DFT results

Crystal; Symmetry; Case; Theory; Remark; Result; experiment
MgAg2SnSe4; I-4; -; r2SCAN meta-GGA; -; calculated minimum direct energy gap 0.758 eV; -
SrTe; P63/mmc; -; DFT (PBEsol); -; "softest optical mode frequency at q = 0 (negative if unstable) 79.74 cm-1; mean phonon thermal conductivity κ_ph at a temperature of 300 K 4.629 W m-1 K-1; lattice contribution to the thermal conductivity normal to the c axis at room temperature 4.139 W m-1 K-1; c-axis lattice thermal conductivity at room temperature 5.610 W m-1 K-1; κ_l,avg (300 K, no isotope scattering) 4.722 W m-1 K-1"; -
Mg2TiZn6; P6/mmm; -; DFT (PBEsol); -; bulk modulus B_0 83 GPa; -
Ga5N3P2; R3m; -; PET-OMat-S (machine-learned potential); -; "single-crystal elastic constant C44 54.29 GPa; Hill-averaged Poisson ratio 0.264; empirical-model Hv 9.065 GPa; longitudinal acoustic velocity (polycrystalline average) 6.130 km/s; transverse sound velocity v_t of the polycrystalline aggregate 3.473 km/s; elastic Debye temperature θ_D 465.2 K"; -
La2PdIrAl4; Amm2; -; optB88-vdW; doubtful: it includes the strain energy of another functional's geometry; formation enthalpy -0.78 eV atom⁻¹; -
Cs2KAg3C6; C2/m; -; mBEEF; -; formation enthalpy 0.21 eV atom⁻¹; -
CaMnF6; R-3; -4.5% uniaxial strain along [0001]; SevenNet-l3i5 (machine-learned potential); -; cell volume per atom 16.4 Å3/atom; -
L21 MnCo2Al; -; (111) plane strained biaxially by +2.4%; PBEsol+SOC; -; net spin moment 1.01 μB/atom; unstrained MnCo2Al (Fm-3m): saturation moment per atom 1 μB
ferroelectric LiNbO3; R3c; -; DFT (PBEsol); -; bulk modulus B_0 116 GPa; bulk modulus 112 GPa
Zr3NbN4; I4/mmm; -; r2SCAN meta-GGA; -; cell volume per atom 11.7 Å3/atom; -
Ca2Cu4Te3Se; Cm; -; HSE06 hybrid DFT; -; "calculated minimum direct energy gap 1.599 eV; orientationally averaged effective hole mass (harmonic average) 0.286 m_0"; -
SrRuIrSe6; P312; -; DFT (PBEsol); -; bulk modulus B_0 74 GPa; -
Cs2GeF4Br2; I4/mmm; -; DFT-LDA; -; formation enthalpy -2.52 eV atom⁻¹; -
Sc4Ir; P-1; -; r2SCAN meta-GGA; -; "average DOS within approximately ±0.4 eV of the Fermi level 1.013 states/eV per atom; ω_max(Γ) of the simulation cell 256.5 cm-1"; -
ordered Sr0.5Ca0.5O; R-3m; -; DFT (PBEsol); -; "single-crystal elastic constant C13 60.72 GPa; single-crystal elastic constant C33 191.9 GPa; single-crystal elastic constant C44 71.38 GPa; Hill-averaged Poisson ratio 0.233; longitudinal acoustic velocity (polycrystalline average) 6.647 km/s; transverse sound velocity v_t of the polycrystalline aggregate 3.922 km/s"; -
Hg3Ga3Te2SeI3; P31m; -; MS-PBEl; doubtful: it includes the strain energy of another functional's geometry; formation enthalpy -0.33 eV atom⁻¹; -